DFT results

Crystal	Space group	Case	expt.	Theory	Remark	Result
Pb3Hg3Zn2Se8	Cmm2	-	-	PBE	-	directionally averaged hole effective mass (harmonic mean) 0.656 m_0
sinoite (disilicon dinitride oxide)	-	at 20 GPa	-	PBEsol	-	directionally averaged hole effective mass (harmonic mean) 1.264 m_0
W2SSeTe2	P3m1	at 0.5 GPa	-	rev-vdW-DF2	-	directionally averaged hole effective mass (harmonic mean) 0.960 m_0
ordered AlP0.25Sb0.75	Pmm2	+2% biaxial strain in the (001) plane	-	PBEsol	doubtful	directionally averaged hole effective mass (harmonic mean) 0.201 m_0
manganese selenide	R-3m	+2% biaxial strain in the (11-20) plane	-	r2SCAN	-	directionally averaged hole effective mass (harmonic mean) 0.313 m_0; maximum zone-centre phonon frequency ω_max of the modelled cell 193.4 cm^-1; largest atomic spin magnetic moment 4.394 μB; energy relative to the unstrained structure 6.799 meV atom⁻¹; average in-plane stress (tensile positive) 2.668 GPa
ordered Ge0.25Si0.75O2	C2/m	-1% biaxial strain in the (100) plane	-	PBEsol	-	directionally averaged hole effective mass (harmonic mean) 1.264 m_0; energy relative to the unstrained structure 2.916 meV atom⁻¹; average in-plane stress (tensile positive) -5.305 GPa
CaTi2O5	Pmmn	at 15 GPa	-	PBE	-	directionally averaged hole effective mass (harmonic mean) 1.887 m_0
NaLiNb2O4	P-3m1	-	-	PBE	-	directionally averaged hole effective mass (harmonic mean) 0.679 m_0; Voigt–Reuss–Hill shear modulus 98.49 GPa; Hill-averaged Young's modulus 242.9 GPa; elastic stiffness coefficient c11 388.3 GPa; elastic stiffness coefficient c12 106.0 GPa
InAlSe3	Cm	-	-	PBE+D3(BJ)	doubtful	directionally averaged hole effective mass (harmonic mean) 0.606 m_0
PbLiOF	P4/nmm	-	-	PBE	-	directionally averaged hole effective mass (harmonic mean) 1.206 m_0
MgP2SnS6	-	atomically thin sheet, -0.8% biaxial strain in its plane	-	r2SCAN	-	directionally averaged hole effective mass (harmonic mean) 0.841 m_0; energy relative to the unstrained structure 1.177 meV atom⁻¹; mean normal membrane stress (tension positive) -0.619 N/m
As2Se3	C2/m	-	-	PBE+D3(BJ)	doubtful: the k-points may have missed a band edge, or a crossing of bands	directionally averaged hole effective mass (harmonic mean) 0.233 m_0
Bi2BrICl4	-	sheet, +0.5% biaxial strain in its plane	-	PBEsol	-	directionally averaged hole effective mass (harmonic mean) 2.822 m_0; energy relative to the unstrained structure 0.038 meV atom⁻¹; mean normal membrane stress (tension positive) 0.082 N/m
ordered MoSe1.25Te0.75	Pm	-	-	LDA	-	directionally averaged hole effective mass (harmonic mean) 1.341 m_0
rutile MgF2	P42/mnm	+0.8% uniaxial strain along [110]	-	PBEsol+D3	-	directionally averaged hole effective mass (harmonic mean) 2.928 m_0; energy relative to the unstrained structure 0.248 meV atom⁻¹; σ (uniaxial, tension positive) 1.494 GPa
La2NF2Br	P-6m2	-	-	WC	-	directionally averaged hole effective mass (harmonic mean) 2.427 m_0
ordered In0.5Al0.5Sb	R3m	-1% uniaxial strain along [0001]	-	PBE	doubtful: the gap is so narrow that the bands may be inverted	directionally averaged hole effective mass (harmonic mean) 0.052 m_0
K2TaAsO6	Fm-3m	-	-	PBEsol	doubtful	directionally averaged hole effective mass (harmonic mean) 1.320 m_0
zinc-blende SiGe	F-43m	+2% uniaxial strain along [111]	-	LDA	-	directionally averaged hole effective mass (harmonic mean) 0.129 m_0; energy relative to the unstrained structure 4.405 meV atom⁻¹; σ (uniaxial, tension positive) 3.414 GPa
rock salt lead telluride	-	-	hole mass 0.14 m_e (halite, density-of-states)	PBE	-	directionally averaged hole effective mass (harmonic mean) 0.127 m_0
Cd2In3ScO8	R-3m	-	-	PBEsol	-	directionally averaged hole effective mass (harmonic mean) 1.305 m_0
Y3GaAl4O12	R3	on the lattice of In3GaAl4O12	-	PBEsol	-	directionally averaged hole effective mass (harmonic mean) 1.691 m_0
ScBa2NbO6	P4/mmm	-	-	PBE	doubtful	directionally averaged hole effective mass (harmonic mean) 1.660 m_0
CuBiSeCl2	Cmcm	-	-	rev-vdW-DF2	doubtful	directionally averaged hole effective mass (harmonic mean) 1.135 m_0